First-principles data

Q: What does SevenNet-l3i5 (machine-learned potential) give for WS3 (P4/ncc, tetragonal) (remark: doubtful: it includes the strain energy of another functional's geometry)?
A: The heat of formation is -0.13 eV/atom.

Q: What does WC give for Si3Ge2Sn (P3m1) (-0.5% biaxial strain in the (0001) plane)?
A: The energy relative to the unstrained structure is 0.615 meV atom⁻¹ and the mean in-plane stress σ∥ (positive = tensile) is -0.854 GPa.

Task: estimate the PET-MAD-S 1.6+D3(BJ) (machine-learned potential) result for CdZn2O3 (I-4m2).
Answer: mean atomic volume 13.0 Å^3/atom

Task: estimate the rVV10 result for Pb2Si4CGe5 (P3m1, trigonal) (P = 4.5 GPa).
Answer: mean atomic volume 21.0 Å^3/atom

Task: estimate the PBEsol result for YScFe4 (F-43m, cubic) (ε_biax = -0.5% in the (001) plane).
Answer: ρ 6.989 g/cm^3, mean nearest-neighbour distance 2.593 Å, shortest Fe nearest-neighbour distance 2.447 Å, longest Fe–X distance (X = first-shell neighbor) 2.479 Å and εzz (z normal to the (001) plane) 0.523 %

Q: What does PBE give for HfSiO4 (R-3m, rhombohedral)?
A: The me* is 0.65 m_0.

Q: What does LDA give for Nb2Ni3Ag (R-3m, rhombohedral) (remark: doubtful)?
A: The heat of formation is 0.09 eV/atom.

Q: What does PBEsol give for TiTaNbMo3 (Cmm2, orthorhombic)?
A: The density of electronic states g(E) within roughly 0.2 eV on either side of the Fermi level is 0.929 states/eV per atom.

When Ge (Fd-3m) is measured, the Poisson's ratio is 0.28, the microindentation hardness is 800 kgf/mm² (single crystal), the longitudinal speed of sound is 5400 m/s, the transverse speed of sound is 3.26 km/s and the Debye temperature is 375 K (single crystal, from elastic constants, measured elastic constants).
Task: estimate the PET-OMAD-S (machine-learned potential) result for R8 Ge (R-3, rhombohedral).
Answer: c44 41.13 GPa, VRH Poisson's ratio 0.240, hardness (Vickers, empirical estimate) 5.553 GPa, vL (polycrystal) 4.262 km/s, isotropic aggregate VS 2.493 km/s and elastic-constant Debye temperature TD 301.3 K

Task: estimate the PBE result for HgSn2 (Fm-3m) (remark: without LO-TO splitting).
Answer: highest optical phonon frequency at Γ 85 cm-1

Q: What does PBE give for a sheet of BiTeI (-0.75% biaxial strain in its plane) (remark: without LO-TO splitting)?
A: The highest optical phonon frequency at Γ is 150 cm-1.

Task: estimate the PBEsol result for ZnMn (Pm-3m, cubic).
Answer: density of electronic states g(E) within roughly 0.2 eV on either side of the Fermi level 0.514 states/eV per atom, average Fermi velocity 2.812 10⁵ m/s, spin polarization near the Fermi level -50.83 %, G_Hill 46.32 GPa, E_Hill 124.7 GPa and c11 144.1 GPa

Q: What does PBEsol give for pyrite-type PdAs2?
A: The density of electronic states g(E) within roughly 0.4 eV on either side of the Fermi level is 0.247 states/eV per atom.

Q: What does PBEsol give for SnSiO4 (I41/a)?
A: The mean atomic volume is 9.8 Å^3/atom.

Task: estimate the rev-vdW-DF2 result for moncheite (PtTe2).
Answer: density of electronic states g(E) within roughly 0.2 eV on either side of the Fermi level 0.414 states/eV per atom

Q: What does PBE give for Mg3Zn5S8 (Pm, monoclinic)?
A: The mean atomic volume is 22.3 Å^3/atom.